## alpha-potassium yttrium tungstate
r2SCAN results
K-site V_zz: 0.77 ×10²¹ V/m²
η of the EFG at K: 0.06
absolute value of the nuclear quadrupole coupling constant of potassium: 1.12 MHz
highest pure quadrupole resonance frequency of potassium: 0.559 MHz
Y-site V_zz: 6.81 ×10²¹ V/m²
η of the EFG at Y: 0.15

## tetragonal W₂AlSi (P4mm)
r2SCAN results
Al-site V_zz: -2.32 ×10²¹ V/m²
η of the EFG at Al: 0.00
absolute value of the nuclear quadrupole coupling constant of aluminum: 8.22 MHz
highest pure quadrupole resonance frequency of aluminum: 2.47 MHz
Si-site V_zz: -1.71 ×10²¹ V/m²
η of the EFG at Si: 0.00

## tetragonal SrNb₂Ir₂ (I4/mmm)
r2SCAN results
Sr-site V_zz: 3.81 ×10²¹ V/m²
η of the EFG at Sr: 0.00
absolute value of the nuclear quadrupole coupling constant of strontium: 28.1 MHz
highest pure quadrupole resonance frequency of strontium: 4.69 MHz
Nb-site V_zz: 11.4 ×10²¹ V/m²
η of the EFG at Nb: 0.00

## CsP2AtO8 (C2/m)
r2SCAN results
At-site V_zz: -29.5 ×10²¹ V/m²
η of the EFG at At: 0.23

## monoclinic CrSb₂S₆ (C2/m)
r2SCAN+rVV10 results
Cr-site V_zz: -0.64 ×10²¹ V/m²
η of the EFG at Cr: 0.35
absolute value of the nuclear quadrupole coupling constant of chromium: 2.30 MHz
highest pure quadrupole resonance frequency of chromium: 1.18 MHz
Sb-site V_zz: -2.87 ×10²¹ V/m²
η of the EFG at Sb: 0.79

## tetragonal Ag₂BeSiS₄ (I-4)
r2SCAN results
S-site V_zz: 9.92 ×10²¹ V/m²
η of the EFG at S: 0.38
absolute value of the nuclear quadrupole coupling constant of sulfur: 16.7 MHz
highest pure quadrupole resonance frequency of sulfur: 8.53 MHz

## triclinic BaSrEuBiO₆ (P-1)
r2SCAN results
Ba-site V_zz: -6.29 ×10²¹ V/m²
η of the EFG at Ba: 0.30
absolute value of the nuclear quadrupole coupling constant of barium: 35.9 MHz
highest pure quadrupole resonance frequency of barium: 18.2 MHz
Sr-site V_zz: -6.11 ×10²¹ V/m²
η of the EFG at Sr: 0.21

## orthorhombic AgSnGe₂Se₄ (Fmm2)
r2SCAN results
Ag-site V_zz: 2.53 ×10²¹ V/m²
η of the EFG at Ag: 0.32
Sn-site V_zz: 0.89 ×10²¹ V/m²
η of the EFG at Sn: 0.34
Ge-site V_zz: 2.42 ×10²¹ V/m²
η of the EFG at Ge: 0.82

## Zr4NbAu3 (P4/mmm)
r2SCAN results
Nb-site V_zz: 10.3 ×10²¹ V/m²
η of the EFG at Nb: 0.00
absolute value of the nuclear quadrupole coupling constant of niobium: 79.3 MHz
highest pure quadrupole resonance frequency of niobium: 13.2 MHz

## orthorhombic MgHg₂Te₃ (Cmc2₁)
r2SCAN+rVV10 results
Mg-site V_zz: -0.084 ×10²¹ V/m²
η of the EFG at Mg: 0.71
absolute value of the nuclear quadrupole coupling constant of magnesium: 0.404 MHz
highest pure quadrupole resonance frequency of magnesium: 0.112 MHz

## Co3V(PO4)4 (Pm)
r2SCAN+U results
V-site V_zz: 3.14 ×10²¹ V/m²
η of the EFG at V: 0.22
absolute value of the nuclear quadrupole coupling constant of vanadium: 3.95 MHz
highest pure quadrupole resonance frequency of vanadium: 0.842 MHz

## tetragonal Ta₃P (P4₂/n)
r2SCAN results
P-site V_zz: 2.52 ×10²¹ V/m²
η of the EFG at P: 0.31

## monoclinic Rb₂CaNpO₄ (P2/m)
r2SCAN+U results
Ca-site V_zz: 3.30 ×10²¹ V/m²
η of the EFG at Ca: 0.20
absolute value of the nuclear quadrupole coupling constant of calcium: 3.25 MHz
highest pure quadrupole resonance frequency of calcium: 0.694 MHz

## tetragonal FeCoPdPt (I-4m2)
r2SCAN results
Pd-site V_zz: 4.00 ×10²¹ V/m²
η of the EFG at Pd: 0.00
absolute value of the nuclear quadrupole coupling constant of palladium: 63.8 MHz
highest pure quadrupole resonance frequency of palladium: 19.1 MHz

## Y3RhPt2Ga2Sn (Amm2)
r2SCAN results
Sn-site V_zz: -6.93 ×10²¹ V/m²
η of the EFG at Sn: 0.12

## monoclinic AuInGa₄ (C2/m)
r2SCAN results
In-site V_zz: -5.83 ×10²¹ V/m²
η of the EFG at In: 0.79
absolute value of the nuclear quadrupole coupling constant of indium: 109 MHz
highest pure quadrupole resonance frequency of indium: 17.2 MHz